splitting of chemisorbed HCO into adsorbed CH and an oxygen adatom on Si-terminated NbSi$_2$(10-12); harmonic transition-state theory on optB88-vdW//rev-vdW-DF2 (remark: the same calculation in rev-vdW-DF2 missed its lab check on barriers; the surface itself rearranges); log₁₀(k_−1/s⁻¹), reverse step, per site with θ = 1 for each reacting adsorbate, T = 300 °C -6.4
MoOI$_2$* → MoOI* + I* on Mo(110) precovered with 10.7 O/nm², in-plane cell area 1.12 nm²; harmonic transition-state theory on r²SCAN+rVV10//rev-vdW-DF2 (remark: the same calculation in rev-vdW-DF2 missed its lab check on clean surfaces' barriers; the layer rearranges into a higher form than its reference, and a lower one may exist; the layer has a lower arrangement that the search missed; the barrier may be too high, as the path starts above the reactants' lowest state; no saddle, and the path may rise further); log₁₀(k_−1/s⁻¹), reverse step, per site with θ = 1 for each reacting adsorbate, T = 300 °C -10.3
the reaction Al(N(CH3)2)2(Me-amd)* → Al(N(CH3)2)(Me-amd)* + N(CH3)2* on Al/Co-terminated CoAl(110), Me-amd: N,N'-dimethylacetamidinate; harmonic transition-state theory on RPBE//rev-vdW-DF2 (remark: the program warned about an electronic state; a lower path, on which other bonds change too, may exist); log₁₀(k_−1/s⁻¹), reverse step, per site with θ = 1 for each reacting adsorbate, T = 300 °C -5.2; log10 of the reaction probability per incident gas molecule at 300 °C -19.3
reaction IrCp(CO)2* + O* → IrCp(CO)* + CO2* on Ir(211); harmonic transition-state theory on r²SCAN+rVV10//rev-vdW-DF2 (remark: the same calculation in rev-vdW-DF2 missed its lab check on barriers; a lower path, on which other bonds change too, may exist; only an estimate, as no saddle converged); log₁₀(k_−1/s⁻¹), reverse step, per site with θ = 1 for each reacting adsorbate, T = 300 °C 0.4
AlI$_4$* → AlI$_3$* + I* on the Al-terminated θ-CuAl$_2$(001) surface; harmonic transition-state theory on rev-vdW-DF2 (remark: this method missed its lab check on barriers); log₁₀(k_−1/s⁻¹), reverse step, per site with θ = 1 for each reacting adsorbate, T = 300 °C 11.3
the reaction HF* → F* + H* on Rh(111) precovered with 13.9 F per nm², 1.01 nm² cell; harmonic transition-state theory on r²SCAN+rVV10//rev-vdW-DF2 (remark: the same calculation in rev-vdW-DF2 missed its lab check on clean surfaces' barriers; an adsorbed atom has sunk below the surface; the products may have a lower form, or attract; the slab's lower magnetic state isn't used); log₁₀(k_−1/s⁻¹), reverse step, per site with θ = 1 for each reacting adsorbate, T = 300 °C 12.5
reaction C2H2* → 2 CH* on Si-terminated tetragonal MoSi2(112) precovered with 7.3 Si per nm², in-plane cell area 1.24 nm²; harmonic transition-state theory on rev-vdW-DF2 (remark: this method missed its lab check on clean surfaces' barriers; the barrier may be too high, as the path starts above the reactants' lowest state; the surface itself rearranges; counts from the reactant's rearranged layer; the top may be too high, as its layer is in a higher form than the reactant's; the search may have missed a lower arrangement of the layer); log₁₀(k_−1/s⁻¹), reverse step, per site with θ = 1 for each reacting adsorbate, T = 300 °C -0.5; log10 of the reaction probability per incident gas molecule at 300 °C 0.0
the reaction H2O* + O* → 2 OH* on Ni(111); harmonic transition-state theory on r²SCAN+rVV10//rev-vdW-DF2 (remark: the same calculation in rev-vdW-DF2 missed its lab check on barriers); log₁₀(k_−1/s⁻¹), reverse step, per site with θ = 1 for each reacting adsorbate, T = 300 °C 6.2
reaction SiH3SiH2* → SiH3* + SiH2* on Si/Ti-terminated C54-TiSi2(131) (axes a < b < c); harmonic transition-state theory on RPBE//rev-vdW-DF2; log₁₀(k_−1/s⁻¹), reverse step, per site with θ = 1 for each reacting adsorbate, T = 300 °C 5.2
splitting of chemisorbed SiH$_3$CH$_3$ into adsorbed SiH$_2$CH$_3$ and a hydrogen adatom on Si-terminated TaSi$_2$(10-12); harmonic transition-state theory on optB88-vdW//rev-vdW-DF2 (remark: the same calculation in rev-vdW-DF2 missed its lab check on barriers; a reactant or product has no intact minimum); log₁₀(k_−1/s⁻¹), reverse step, per site with θ = 1 for each reacting adsorbate, T = 300 °C 8.2
reaction SiH$_2$I(a) → SiH$_2$(a) + I(a) on δ-Ni$_2$Si(100), Ni termination, b < a < c axis convention; harmonic transition-state theory on r²SCAN+rVV10//rev-vdW-DF2 (remark: the same calculation in rev-vdW-DF2 missed its lab check on barriers); log₁₀(k_−1/s⁻¹), reverse step, per site with θ = 1 for each reacting adsorbate, T = 300 °C 6.3
Zn(C$_2$H$_5$)Cl(a) → Zn(C$_2$H$_5$)(a) + Cl(a) on the Ru(0001) facet; harmonic transition-state theory on r²SCAN+rVV10//rev-vdW-DF2 (remark: the same calculation in rev-vdW-DF2 missed its lab check on barriers; no saddle, as the path falls straight to the products; a reactant or product has no intact minimum); log₁₀(k_−1/s⁻¹), reverse step, per site with θ = 1 for each reacting adsorbate, T = 300 °C 4.2